{"formula": "N vacancy with 2 H atoms added near the interface between Si3N4 and the polar faces of GaN", "case": "interface 1, GaN (0001) (Ga face)/amorphous Si3N4, d = 1.5 Å into the Si3N4", "xc": "HISS", "remark": "one site in one model; the defect moves or rebonds away from this site; not checked against measurements", "binding energy (positive if bound) relative to 2 free H atoms (charge +1 before and after) [eV]": 5.79, "binding energy (positive if bound) relative to 2 free H atoms (charge -1 before and after) [eV]": 4.95, "binding energy (positive if bound) relative to 2 free H atoms (Fermi level at mid-gap of GaN) [eV]": 5.79, "binding energy (positive if bound) relative to 2 free H atoms (Fermi level at the CBM of GaN) [eV]": 4.95}
{"formula": "Al3Hf intermetallic", "sg": "I4/mmm, no. 139", "case": "freestanding 0.63-nm-diameter nanowire oriented along the [001] direction, D0_22, 16-atom repeat unit (Al12Hf4), T = 300 K, axial transport", "xc": "r2SCAN meta-GGA", "remark": "not checked against measurements; partly reconstructed from the ideal cut; magnetic here, unlike the bulk, perhaps spuriously; gapped, so only thermal carriers conduct and the value is very unsure", "ballistic conductance [G₀]": 0.137, "ballistic conductance per cross-sectional area [×10¹⁵ S/m²]": 0.0346, "ratio to the bulk's ballistic conductance per area": 0.0731, "ratio to the bulk's conductivity (at the same constant relaxation time)": 0.0212}
{"formula": "antipolar orthorhombic (Pbca) HfO2 with Al on 6.25% of the cation sites and Nb on 6.25% of the cation sites", "case": "clamped to the polar phase's (001) plane at -2% biaxial strain, in its own lowest orientation, one quasi-random Hf28Al2Nb2O64 cell", "xc": "DFT (PBEsol)", "remark": "not checked against measurements", "shortest edge of the pseudocubic cell [Å]": 4.881, "middle edge of the pseudocubic cell [Å]": 5.126, "longest edge of the pseudocubic cell [Å]": 5.189}
{"formula": "wurtzite GaN", "sg": "P63mc, no. 186", "case": "Fe at an interstitial site (Fe_i), 1 × 10^20 defects per cm^3, each with charge +1 and 3 unpaired electrons, no scattering by free carriers, mean over crystal directions", "xc": "PBEsol (partly with r2SCAN force constants) + T-matrix and Boltzmann transport", "remark": "the same calculation in r2SCAN missed its lab check on dopants that give free carriers; the defect's scattering is probably a little low; leaves out scattering by the defect's spin or reorientation", "lattice thermal conductivity at 300 K (with only the defect's force-constant change, as if it had no mass) [W/(m K)]": 87.1}
{"formula": "clean Si0.5Ge0.5(001)-2×1", "case": "band of the rock of SiH3 bonded to Si (2 modes per cell) at the reacting site after the step Si2H6(g) → Si2H5* + H* (at the two atoms of one dimer (bare Si and bare Si)), cell area 2.5 nm²", "xc": "r2SCAN+rVV10", "remark": "not checked against measurements; the product may have lower forms", "infrared intensity (per cell, field normal to the surface) [km/mol]": 7.5}
{"formula": "anatase TiO2", "case": "Mn-for-Ti substitution (Mn_Ti), charge -1, spin 2, about D2d symmetry, nucleus: Mn with 6 O at 1.90 to 2.02 Å, part of the defect and with the most spin", "xc": "r2SCAN on HSE06 geometries", "remark": "transition-metal guests' couplings missed their lab check; the orbital term is left out, and may be large", "isotropic ⁵⁵Mn hyperfine coupling a [MHz]": -128, "axial ⁵⁵Mn hyperfine coupling b (A∥ = a + 2b) [MHz]": -30.7}
{"formula": "β-Ga2O3", "sg": "C2/m", "case": "Fe on Ga's site next to N on O's site, charge +1, spin 5/2, on the Ga site with 6 O at a mean 2.00 Å and the O site with 3 Ga at a mean 1.87 Å, about Cs symmetry, nucleus: Ga with 6 O at 1.93 to 2.07 Å, 3.07 Å from the atom with the most spin, mean of 2 alike", "xc": "HSE06 hybrid DFT", "remark": "the isotropic part lacks core polarization", "principal ⁶⁹Ga hyperfine value (smallest in size) [MHz]": 2.70, "principal ⁶⁹Ga hyperfine value (middle in size) [MHz]": 2.98, "principal ⁶⁹Ga hyperfine value (largest in size) [MHz]": 4.98}
{"formula": "amorphous SiO2 with 4.1 OH per nm²", "case": "band of the antisymmetric Si-Cl stretch of Cl bonded to Si (one mode per cell) at the reacting site before the step O-H* + O-Si(nPr)Cl2* → (O)2Si(nPr)Cl* + HCl (earlier: Si(nPr)Cl3 binds at O-H and loses Cl as HCl), 1.5 nm² cell", "xc": "rev-vdW-DF2", "remark": "not checked against measurements; one small patch, and a learned potential made the glass", "infrared intensity (per cell, field normal to the surface) [km/mol]": 4.2}
{"formula": "gaseous BH2(OMe)", "case": "name: methoxyborane", "xc": "G0W0@ωB97X-D3(BJ)//ωB97X-D3(BJ)", "remark": "not checked against measurements", "binding energy of occupied level 8 (counted from the highest, with levels of like energy grouped) [eV]": 23.4, "binding energy of occupied level 9 (counted from the highest, with levels of like energy grouped) [eV]": 32.2}
{"formula": "a Si vacancy near the interface of SiO2 on the polar faces of 4H-SiC (model 3)", "case": "5.8 Å into the 4H-SiC from interface 1, the Si face, (0001), of 4H-SiC against SiO2, at a site bonded to 4 C", "xc": "HSE06 hybrid DFT", "remark": "one site in one model", "net spin moment (charge state -4) [μB]": 0.00, "shortest distance across the vacancy, C-C (charge state -4) [Å]": 3.22}
{"formula": "O interstitial near the amorphous ZrO2/amorphous Al2O3 interface", "case": "2.7 Å into amorphous ZrO2 from interface 1, bonded to 1 Al + 1 O at charge +2 and to 3 Al at charge -2, EF at the VBM of amorphous ZrO2, vs O2 molecules", "xc": "HISS", "remark": "one site in one model; the defect moves or rebonds away from this site; not checked against measurements", "formation energy (charge 0) [eV]": 0.81}
{"formula": "NbN (100) surface, bare before adsorption, with 20.6 × 10¹⁴ H atoms/cm² adsorbed", "case": "0.78 nm² surface cell", "xc": "rev-vdW-DF2//r2SCAN+rVV10", "remark": "a rebuilt layer, which a real surface needn't reach", "work function [eV]": 2.63, "change in work function from the unmodified surface [eV]": -0.93}
{"formula": "TiB2/o-HfO2/TiB2 stack in short circuit ((001)-oriented Pca2_1 film, Ti-terminated (0001) electrodes)", "case": "thickness 8 cation planes, AlB2-structured TiB2 strained in plane to the ferroelectric, atomically sharp interfaces, monodomain, polarization with respect to the cubic fluorite phase", "xc": "r2SCAN+rVV10", "remark": "not checked against measurements", "out-of-plane polarization in the film's middle as a share of the bulk's [%]": 93}
{"formula": "(111)-oriented CdF2 surface", "case": "ligand transfer F* + BCl3 → Cl* + BFCl2, which hands Cl to a top Cd atom (originally bonded to 7 F), 1.50 nm² surface cell", "xc": "rev-vdW-DF2//r2SCAN+rVV10", "remark": "r2SCAN+rVV10 missed its lab check on barriers; a barrierless path may exist; the saddle may be that of another motion", "activation barrier (from the adsorbed state) [eV]": 0.08, "transition-state energy (relative to the separated reactants) [eV]": -1.15, "reverse barrier (from the adsorbed products) [eV]": 0.34}
{"formula": "dissociation of adsorbed SiHN(CH3)2 into adsorbed SiN(CH3)2 and H on Mo/Si-terminated tetragonal MoSi2(110)", "xc": "harmonic transition-state theory on rev-vdW-DF2", "remark": "this method missed its lab check on barriers", "log10 of the forward rate constant in s⁻¹ (200 °C)": 13.0, "log10 of the forward rate constant in s⁻¹ (300 °C)": 13.1, "log10 of the forward rate constant in s⁻¹ (400 °C)": 13.1, "log10 of the backward rate constant in s⁻¹ (300 °C, per site at unit coverages)": 12.7}
{"formula": "shorted MIM capacitor with a wurtzite Al0.86B0.14N(0001) dielectric and Ta(111) electrodes", "case": "8-cation-plane film, ordering with zigzag chains of the rarer cation, bcc Ta electrodes strained to the film lattice, single-domain polarization", "xc": "r2SCAN+rVV10", "remark": "not checked against measurements", "mean out-of-plane polar cation-anion offset in the bulk [Å]": 0.56}
{"formula": "amorphous In-Ga-O with In:Ga = 2:1", "case": "O atom (bonded to 2 In and 2 Ga; 3.22 Å from the defect) at an O vacancy holding one H (charge +1; as H on metal; the missing O was bonded to 2 In and 1 Ga; nearest metals Ga at 1.9 Å, In at 2.3 Å, In at 2.6 Å, In at 3.2 Å and In at 3.4 Å)", "xc": "r2SCAN meta-GGA", "remark": "not checked against measurements; a learned potential made the glass; without the cell's charged background, about 0.2 eV higher per unit of positive charge; with the core hole its sign may differ", "initial-state O 1s binding-energy shift (relative to its element's mean in the defect-free film) [eV]": 0.44, "initial-state O 1s binding-energy shift (relative to the same atom without the defect) [eV]": 0.05}
{"formula": "indium at the coincidence-lattice interface of rhodium (111) with the (0001) face of β-phase Si3N4", "case": "1.56 nm² of interface per solute atom, surface cell ratio 25:3, relative rotation 30°, residual Si3N4 strain 2% / 2%", "xc": "RPBE", "remark": "the same calculation in r2SCAN missed its lab check; an idealized interface, with no sites tried inside the Si3N4; the fracture surfaces are metastable; includes a transfer of charge that parted faces wouldn't have", "Rice-Wang change in the work of separation per solute atom (negative if embrittling) (solute on the Si3N4 fracture surface) [eV]": 0.63}
{"formula": "reaction Si2Cl6* → 2 SiCl3* on Ni-terminated δ-Ni2Si(100) (axes b < a < c) precovered with 3.8 CO per nm²", "case": "surface cell area 1.05 nm²", "xc": "RPBE//rev-vdW-DF2", "remark": "the layer rearranges into a higher form than its reference, and a lower one may exist; DFT didn't follow the whole path; it binds differently on the clean surface; the clean surface's value is doubtful", "energy of the transition state less that on the clean surface, both relative to the gas [eV]": 2.20}
{"formula": "elementary step RuF5* → RuF4* + F* on C2H5-covered Ru(0001) with 4.9 preadsorbed C2H5 per nm²", "case": "surface cell area 1.02 nm²", "xc": "harmonic transition-state theory on optB88-vdW//rev-vdW-DF2", "remark": "the same calculation in rev-vdW-DF2 missed its lab check on clean surfaces' barriers; the layer has a lower arrangement that the search missed; the search may have missed a lower arrangement of the layer; any barrier to entering the layer is left out; may be too fast, as any rise to the separated fragments isn't counted; further bonds break past the saddle", "log10 of the reaction probability per collision from the gas (300 °C, if the layer doesn't block it)": 0.0}
{"formula": "Ir(CH2CHCH2)(CO)2 + H2O → IrH(CH2CHCH2)(OH)(CO)2 (gas phase, oxidative addition)", "xc": "CCSD(T)//ωB97X-D3(BJ)", "remark": "the same calculation in ωB97M-V missed its lab check on transition metals' reaction enthalpies", "reaction enthalpy at 298 K [kJ/mol]": 24.8}
{"formula": "intermediate in the aqueous oxidation of the Ge-Si bond of GeH2(OH)-SiH3 (a cluster model of SiGe) by peracetic acid with HF", "case": "3 further explicit waters, etchant at 1 mol/L, its parts already together, multistep oxidation; at this point: with the bond whole", "xc": "ωB97M-V/SMD//B3LYP-D4", "Ge-Si Wiberg bond order (bond to the leaving group)": 0.88, "intrinsic atomic orbital charge on the central Ge [e]": 0.53, "intrinsic atomic orbital charge on the leaving Si [e]": 0.62}
{"formula": "Si-I", "case": "Li–Ge complex (Li_i–Ge_Si), charge state +1, C_3v symmetry", "xc": "RPBE at r2SCAN's lattice", "bond length Li-Ge (at the defect, 64-site cell, one k-point) [Å]": 2.444}
{"formula": "slab model of the orthorhombic Pca21 ZrO2 (010) surface (free-standing, 6 cation layers)", "case": "polar axis [001], HCl-covered surfaces (1 HCl/27 Å² each)", "xc": "HSE06 on r2SCAN+rVV10 geometries", "remark": "not checked against measurements; the bare film is only metastable; sensitive to the arrangement of H", "change in ionisation energy from the bare film (from the bulk band edge, mean of both faces) [eV]": 0.64}
{"formula": "Mo diffusion along the coincidence interface of Rh(111) with O-terminated α-quartz SiO2(0001)", "case": "matched at 13:4 surface cells, rotated by 13.9°, SiO2 strained by -1.5% and -1.5%", "xc": "RPBE", "remark": "the same calculation in r2SCAN missed its lab check; an idealized interface", "migration barrier of the pair of substitutional Mo and a vacancy on Rh sites (along [-101]) [eV]": 2.77, "migration barrier of the pair of substitutional Mo and a vacancy on Rh sites (along [1-21]) [eV]": 2.77}
{"formula": "polar o-ZrO2 with 6.25% of the cations replaced by Lu and 1.56% of the O sites left vacant as compensation", "case": "epitaxially strained to the (001) plane of the polar phase at 0% biaxial strain, in its own lowest-energy orientation, single Zr30Lu2O63 SQS", "xc": "r2SCAN+rVV10", "mean Bader charge of Lu [e]": 2.21, "mean Bader charge of Zr [e]": 2.69, "mean Bader charge of O [e]": -1.35}
{"formula": "ordered Hf0.5Zr0.5O2", "sg": "Pc, no. 7", "case": "Y–N complex (Y_Zr–N_O), polar orthorhombic phase, Hf and Zr in alternate (001) planes, charge +1, spin 1/2, on the O site with 2 Hf and 1 Zr at a mean 2.11 Å, about C1 symmetry, nucleus: Zr with 7 O at 1.99 to 2.26 Å, 2.99 Å from the atom with the most spin", "xc": "HSE06 hybrid DFT", "quadrupole coupling eQVzz/h of ⁹¹Zr [MHz]": -34.9, "field-gradient asymmetry η": 0.70, "net spin on the atom (in its Voronoi cell) [electrons]": 0.003, "net s spin on the atom (in its PAW sphere) [electrons]": 0.001, "net p spin on the atom (in its PAW sphere) [electrons]": 0.001, "net d spin on the atom (in its PAW sphere) [electrons]": 0.001}
{"formula": "aqueous Ga(OH)2(H2O)-OGa(OH)2(H2O) + HBr reaction (Ga–O cleavage, Ga2O3 cluster model)", "case": "3 more waters included explicitly, 1 mol dm⁻³ etchant with its components already associated, metal first takes up the new ligand", "xc": "PBE0-D3(BJ)/SMD//B3LYP-D4", "remark": "this method missed its lab check; includes the metal's uptake of water; the metal may hold too few waters; forms with a further bridge, which can be much lower, were left out", "Gibbs energy of the reactant complex relative to the separated reactants (25 °C) [kJ/mol]": -27.6, "Gibbs energy of the first transition state relative to the separated reactants (Ga-Br forms and H transfer, 25 °C) [kJ/mol]": -13.3}
{"formula": "N substituting for O near the a-Al2O3/a-In3GaZn2O8 interface", "case": "0.1 Å deep in a-In3GaZn2O8, measured from interface 1", "xc": "HSE06 hybrid DFT", "remark": "one site in one model; shallow levels aren't counted; includes a wider rearrangement of the stack; a more oxidized form may be more stable; its depth differs with its charge", "stable charge with the Fermi level at the VBM of amorphous In3GaZn2O8 [e]": 5, "stable charge with the Fermi level at the CBM of amorphous In3GaZn2O8 [e]": -1}
{"formula": "amorphous indium gallium zinc oxide with an atomic ratio of In:Ga:Zn = 1:3:2", "case": "Ga atom (bonded to 5 O; 2.79 Å from the defect) at interstitial H (charge -1; as a hydroxyl; nearest metals Ga at 2.4 Å, Ga at 2.7 Å, Ga at 2.7 Å, In at 2.7 Å and In at 2.8 Å)", "xc": "r2SCAN meta-GGA", "remark": "such values missed their lab check; a learned potential made the glass; metals trap two of the electrons, and in HSE06 such forms are almost never as stable as charge +1", "quadrupole coupling C_Q of ⁷¹Ga [MHz]": 15.2, "field-gradient asymmetry η": 0.70}
{"formula": "wurtzite AlN", "case": "H–Mg complex (H_i–Mg_Al), M_tot = 1 μ_B at q = +1, M_tot = 0 μ_B at q = 0", "xc": "HISS", "remark": "this method missed its lab check", "transition level above valence band (+1/0) [eV]": 0.50, "transition level below conduction band (+1/0) [eV]": 6.12}
{"formula": "gaseous WH2Cl2", "case": "name: dichlorodihydridotungsten", "xc": "binary-encounter-Bethe (BEB) theory on G0W0 levels//ωB97X-D3(BJ)", "remark": "not checked against measurements", "total electron-impact ionization cross section at 70 eV [Å²]": 13.1, "total electron-impact ionization cross section at 100 eV [Å²]": 12.5, "total electron-impact ionization cross section at 200 eV [Å²]": 9.66, "total electron-impact ionization cross section at 500 eV [Å²]": 5.55, "total electron-impact ionization cross section at 1000 eV [Å²]": 3.33}